Calculated properties

Si, (Sn$_{\mathrm{Si}}$–N$_{\mathrm{i}}$) defect complex, net magnetization 1 μB (q = 0), 0 μB (q = -1), metastable geometry for q = 0; HISS (remark: this method missed its lab check); transition level above valence band (0/-1): 1.35 eV; transition level below conduction band (0/-1): 0.07 eV
N on O's site in amorphous Ga-Zn oxide (Ga:Zn = 1:2), mean over 5 sites with 1 Ga + 3 Zn around the replaced O; DFT-HSE06 (remark: a learned potential made the glass; not checked against measurements, and a related check on crystals missed); transition level above valence band (+1/-1): 1.40 eV
alpha-CaF$_{2}$, Na$_{\mathrm{Ca}}$ center, overall spin moment 1 μB when the defect charge is 0, 0 μB when it is -1; DFT-HSE06; transition level above valence band (0/-1): 1.21 eV; transition level below conduction band (0/-1): 8.23 eV
wurtzite CdSe, Fe$_{\mathrm{i}}$ center; r2SCAN+rVV10 with HSE06 band edges (remark: a lower state may be missing; spin-orbit coupling matters here, and is left out; less sure for a partly filled d or f shell); transition level above valence band (+2/+1): 1.02 eV; transition level below conduction band (+2/+1): 0.57 eV
cubic GaAl$_{3}$P$_{4}$ (P$\bar{4}$3m), Sr$_{\mathrm{Ga}}$ center, ordered alloy; G0W0@r2SCAN + r2SCAN relaxation energies (remark: not converged with the cell's size; not checked against measurements); transition level above valence band (0/-1): 0.73 eV
β-Si3N4 (P63/m), Tc on Si's site, net spin 0 μB at charge -3 and 1 μB at charge -4, in a metastable form at charge -4; DFT-r2SCAN (remark: one charge is never the lowest (negative U); an unsure charge correction; one charge would lose its carrier to a band; this method missed its lab check); transition level above valence band (-3/-4): 5.11 eV; transition level below conduction band (-3/-4): -0.12 eV
alpha-quartz SiO$_{2}$ (P3$_{2}$21), (As$_{\mathrm{Si}}$–Zr$_{\mathrm{Si}}$) defect complex, overall spin moment 1 μB when the defect charge is 0, 0 μB when it is -1; DFT-r2SCAN (remark: one charge is never the lowest (negative U); this method missed its lab check); transition level above valence band (0/-1): 2.84 eV; transition level below conduction band (0/-1): 3.77 eV
tetragonal SnO, Gd$_{\mathrm{Sn}}$ center; DD-RSH-CAM + a hydrogenic model with r2SCAN's band mass (remark: an unsure finite-size correction; the host's gap may be too wide; this method missed its lab check; 4f levels left out); transition level above valence band (+1/0): 0.55 eV
cubic BAs (F$\bar{4}$3m), Pt$_{\mathrm{B}}$ center; r2SCAN with HSE06 band edges (remark: spin-orbit coupling matters here, and is left out; less sure for a partly filled d or f shell); transition level above valence band (+1/0): 0.64 eV; transition level below conduction band (+1/0): 1.19 eV; transition level above valence band (0/-1): 1.29 eV; transition level below conduction band (0/-1): 0.54 eV
4H-SiC, (S$_{\mathrm{C}}$–V$_{\mathrm{C}}$) defect complex, C(h)–C(h) pair, M = 1 μB (q = +1), M = 0 μB (q = 0); HISS (remark: this method missed its lab check); transition level above valence band (+1/0): 1.98 eV; transition level below conduction band (+1/0): 1.70 eV
α-Al$_{2}$O$_{3}$, (Ga$_{\mathrm{Al}}$–Zr$_{\mathrm{Al}}$) defect complex, ground-state structure at each charge state q; DFT-r2SCAN (remark: not checked against measurements); transition level above valence band (+1/-1): 5.27 eV; pressure coefficient of the transition level's height above the valence band (+1/-1): 26 meV/GPa; pressure coefficient of the transition level's depth below the conduction band (+1/-1): 23 meV/GPa
rutile SnO2 (P42/mnm), vanadium (V, which isn't a vacancy) on Sn's site, in its lowest form at each charge; DD-r2SCAN (remark: not checked against measurements); transition level above valence band (+1/0): 1.43 eV; pressure coefficient of the transition level's height above the valence band (+1/0): 7 meV/GPa; pressure coefficient of the transition level's depth below the conduction band (+1/0): 46 meV/GPa
interstitial O in amorphous In2O3, at a site where it rests at charge 0 as a peroxide ion, with O bonded to In at 2.17 Å, In at 2.46 Å, In at 2.46 Å, and O bonded to In at 2.12 Å, In at 2.22 Å; DFT-HSE06 (remark: a learned potential made the glass; not checked against measurements, and a related check on crystals missed; one site in one model; may include the glass's own relaxation; includes a lasting rearrangement of the glass); transition level above valence band (0/-2): 1.32 eV
Zn_i in amorphous GeO$_{2}$, cell average, taking the minimum-energy configuration from each cell; DFT-r2SCAN (remark: not checked against measurements; a learned potential made the glass); transition level above valence band (+2/0): 2.19 eV
beta-Ga$_{2}$O$_{3}$ (C2/m), (Ca$_{\mathrm{Ga}}$–V$_{\mathrm{Ga}}$) defect complex, Ga sites with 4 O ligands, mean bond length 1.84 Å, and 6 O ligands, mean bond length 2.00 Å, net spin moment 1 μB when the charge is -1 and 0 μB when it is -2; DFT-HSE06 (remark: one charge is never the lowest (negative U)); transition level above valence band (-1/-2): 2.50 eV; transition level below conduction band (-1/-2): 1.71 eV
Nb_i in amorphous Si$_{3}$N$_{4}$, cell average, taking the minimum-energy configuration from each cell; r2SCAN+rVV10 on r2SCAN geometries (remark: not checked against measurements; a learned potential made the glass; the guest binds to a flaw of the glass in some cells; inside a band); transition level above valence band (+4/+3): -0.18 eV
hafnon (HfSiO$_{4}$), Fe$_{\mathrm{i}}$ center; r2SCAN with HSE06 band edges (remark: a lower state may be missing; less sure for a partly filled d or f shell; the host's gap may be too narrow); transition level above valence band (+2/+1): 3.54 eV; transition level below conduction band (+2/+1): 3.70 eV; transition level above valence band (+1/0): 5.16 eV; transition level below conduction band (+1/0): 2.08 eV
luzonite Ga$_{3}$AlAs$_{4}$ (P$\bar{4}$3m), Mo$_{\mathrm{Ga}}$ center, ordered alloy; DFT-HSE06 (remark: less sure for a partly filled d or f shell); transition level above valence band (+1/0): 0.85 eV; transition level below conduction band (+1/0): 0.82 eV; transition level above valence band (0/-1): 1.37 eV; transition level below conduction band (0/-1): 0.31 eV
Al2SbAs (P-4m2), interstitial Ta, an ordered alloy; r2SCAN+rVV10 with HSE06 band edges (remark: a lower state may be missing; spin-orbit coupling matters here, and is left out; less sure for a partly filled d or f shell); transition level above valence band (+2/+1): 0.77 eV; transition level below conduction band (+2/+1): 0.57 eV; transition level above valence band (+1/0): 1.19 eV; transition level below conduction band (+1/0): 0.15 eV
cubic MgZn$_{7}$Se$_{8}$ (F$\bar{4}$3m), C$_{\mathrm{Zn}}$ center, ordered alloy, 24g site, CN = 4 (Se), mean bond 2.46 Å; r2SCAN with HSE06 band edges (remark: the host's gap may be too narrow); transition level above valence band (+2/+1): 0.66 eV; transition level below conduction band (+2/+1): 1.83 eV; transition level above valence band (+1/0): 1.29 eV; transition level below conduction band (+1/0): 1.21 eV; transition level above valence band (0/-1): 1.84 eV; transition level below conduction band (0/-1): 0.66 eV
InP, Re$_{\mathrm{In}}$ center, overall spin moment 2 μB when the defect charge is +2, 1 μB when it is +1; DFT-r2SCAN (remark: this method missed its lab check); transition level above valence band (+2/+1): 0.09 eV; transition level below conduction band (+2/+1): 0.94 eV
zinc-blende SiGe (F-43m), Sb on Si's site next to a vacancy of Si, an ordered alloy, net spin 1 μB at charge 0 and 2 μB at charge -1; DD-r2SCAN (remark: the same atoms are lower as another defect; the spin is unsure); transition level above valence band (0/-1): 0.45 eV; transition level below conduction band (0/-1): 0.65 eV
rutile GeO$_{2}$, V$_{\mathrm{Ge}}$ center, overall spin moment 2 μB when the defect charge is 0, 1 μB when it is -1; HISS (remark: the same atoms are lower as another defect; this method missed its lab check); transition level above valence band (0/-1): 2.28 eV; transition level below conduction band (0/-1): 2.75 eV
cubic InAl$_{3}$P$_{4}$ (P$\bar{4}$3m), Br$_{\mathrm{P}}$ center, ordered alloy; DFT-HSE06 (remark: may be too deep; a charge may not be stable; the host's gap may be too narrow; a less sure level); transition level above valence band (+2/+1): 1.91 eV; transition level below conduction band (+2/+1): 0.49 eV; transition level above valence band (+1/0): 1.99 eV; transition level below conduction band (+1/0): 0.42 eV
zinc-blende GaSb (F-43m), Sb on Ga's site, net spin 0 μB at charge +2 and 1 μB at charge +1; DFT-HSE06; transition level above valence band (+2/+1): 0.37 eV; transition level below conduction band (+2/+1): 0.40 eV
AlN, Al$_{\mathrm{i}}$ center, overall spin moment 1 μB when the defect charge is +2, 0 μB when it is +1; DFT-HSE06 (remark: one charge is never the lowest (negative U)); transition level above valence band (+2/+1): 3.48 eV; transition level below conduction band (+2/+1): 2.11 eV
C (Fd-3m), O on C's site next to a vacancy of C, net spin 2 μB at charge 0 and 3 μB at charge -1; DFT-HSE06 (remark: the spin is unsure); transition level above valence band (0/-1): 2.95 eV; transition level below conduction band (0/-1): 2.35 eV
BN (F-43m), O on N's site next to S on N's site, in its lowest form at each charge; DD-r2SCAN (remark: the pair may not be bound; not checked against measurements); transition level above valence band (+2/0): 4.85 eV; pressure coefficient of the transition level's height above the valence band (+2/0): 9 meV/GPa; pressure coefficient of the transition level's depth below the conduction band (+2/0): -5 meV/GPa
HfZrO$_{4}$ (Cmmm), Co$_{\mathrm{Hf}}$ center; r2SCAN with HSE06 band edges (remark: less sure for a partly filled d or f shell; a charge may not be stable; the host's gap may be too narrow; this method missed its lab check); transition level above valence band (+2/+1): 0.66 eV; transition level below conduction band (+2/+1): 4.63 eV; transition level above valence band (+1/0): 0.75 eV; transition level below conduction band (+1/0): 4.55 eV
monoclinic HfO$_{2}$ (P2$_{1}$/c), (Ti$_{\mathrm{Hf}}$–H$_{\mathrm{i}}$) defect complex, net magnetization 0 μB (q = -1), 1 μB (q = -2), metastable geometry for q = -2; DD-r2SCAN (remark: one charge is never the lowest (negative U); the pair isn't bound at some charges); transition level above valence band (-1/-2): 4.73 eV; transition level below conduction band (-1/-2): 1.85 eV
zircon (ZrSiO$_{4}$), Cl$_{\mathrm{i}}$ center; r2SCAN with HSE06 band edges (remark: a lower state may be missing; the host's gap may be too narrow); transition level above valence band (+1/-1): 2.58 eV; transition level below conduction band (+1/-1): 3.87 eV
cubic Y2O3 (Ia-3), Bi on Y's site, on the Y site with 6 O neighbours at a mean 2.28 Å, net spin 0 μB at charge -2 and 1 μB at charge -3, in a metastable form at charge -3; DD-r2SCAN (remark: one charge is never the lowest (negative U); the host itself traps this carrier about as well); transition level above valence band (-2/-3): 6.38 eV; transition level below conduction band (-2/-3): 0.43 eV